Simulation summary

monoclinic ZnCoO$_3$ (space group C2/c, no. 15); r2SCAN+U shifted to the HSE06 gap; n(589 nm) at 38° from the a axis 2.90; n (λ = 589 nm, E at 31° to c) 3.27; refractive index along the b axis at 589 nm 3.34
AgBiTe2 (space group Pnma); r2SCAN shifted to the HSE06 gap with spin–orbit coupling; refractive index at 589 nm for light polarized along a 4.45; refractive index along the b axis at 589 nm 3.95; index of refraction for c-polarized light (589 nm) 4.96
tetragonal K$_2$InPuF$_8$ (space group I-4m2, no. 119); r2SCAN shifted to the HSE06 gap; n$_{⊥c}$ (λ = 589 nm) 1.54; index of refraction for c-polarized light (589 nm) 1.56
tetragonal LaPrCr$_2$O$_8$ (space group I-4m2, no. 119); r2SCAN+U shifted to the HSE06 gap; n$_{⊥c}$ (λ = 589 nm) 2.05; index of refraction for c-polarized light (589 nm) 2.18
monoclinic SrSn$_2$Br$_6$·5H$_2$O (space group C2/c, no. 15); r2SCAN+rVV10 shifted to the HSE06 gap; refractive index along the b axis at 589 nm 2.03; n (λ = 589 nm, E at 22° to c) 2.03; n(589 nm) at 43° from the a axis 2.08
trigonal ordered Cs$_{1.5}$Rb$_{0.5}$KBi (space group P3m1, no. 156); r2SCAN+rVV10 shifted to the HSE06 gap; n$_{⊥c}$ (λ = 589 nm) 1.46; index of refraction for c-polarized light (589 nm) 2.36
triclinic C$_{18}$H$_{15}$BrF$_3$NO (space group P1, no. 1); r2SCAN+rVV10 shifted to the HSE06 gap; refractive index along the b axis at 589 nm 1.63; n(589 nm) at 10° from the a axis 1.75; n (λ = 589 nm, E at 25° to c) 1.94
monoclinic SrHf$_2$F$_{10}$ (space group C2/c, no. 15); r2SCAN shifted to the HSE06 gap; n(589 nm) at 4° from the a axis 1.49; refractive index (589 nm, nearly ⊥ ab plane) 1.50; refractive index along the b axis at 589 nm 1.51
rhombohedral Cu$_4$Hf$_7$S$_{16}$ (space group R3m, no. 160); r2SCAN shifted to the HSE06 gap; n$_{⊥c}$ (λ = 589 nm) 3.43; index of refraction for c-polarized light (589 nm) 3.40
orthorhombic C$_3$H$_{10}$N$_2$TeZn (space group Pbcm, no. 57); r2SCAN+rVV10 shifted to the HSE06 gap; refractive index at 589 nm for light polarized along a 1.95; refractive index along the b axis at 589 nm 2.00; index of refraction for c-polarized light (589 nm) 1.87
6H-perovskite Ba$_3$LuRu$_2$O$_9$; r2SCAN shifted to the HSE06 gap; n$_{⊥c}$ (λ = 589 nm) 2.15; index of refraction for c-polarized light (589 nm) 3.04
monoclinic CuCo$_{11}$O$_{16}$ (space group P2/m, no. 10); r2SCAN+U shifted to the HSE06 gap; refractive index along the b axis at 589 nm 2.76; n(589 nm) at 23° from the a axis 2.81; n (λ = 589 nm, E at 23° to c) 2.93
Li4CrW2SbO12 (space group P1); r2SCAN+U shifted to the HSE06 gap; n(589 nm) at 18° from the a axis 2.25; n (λ = 589 nm, E at 41° to c) 2.25; refractive index for 589 nm light polarised at an angle of 33° to the b-axis 2.31
orthorhombic NaBeCrS$_3$ (space group Cmcm, no. 63); r2SCAN shifted to the HSE06 gap; refractive index at 589 nm for light polarized along a 2.84; refractive index along the b axis at 589 nm 2.47; index of refraction for c-polarized light (589 nm) 3.02
orthorhombic Gd$_2$TiO$_5$ (space group Pnma, no. 62); r2SCAN shifted to the HSE06 gap; refractive index at 589 nm for light polarized along a 2.09; refractive index along the b axis at 589 nm 2.14; index of refraction for c-polarized light (589 nm) 2.11
rhombohedral ordered Ta$_{0.5}$Nb$_{0.5}$VO$_3$ (space group R3, no. 146); r2SCAN+U shifted to the HSE06 gap; n$_{⊥c}$ (λ = 589 nm) 3.37; index of refraction for c-polarized light (589 nm) 3.40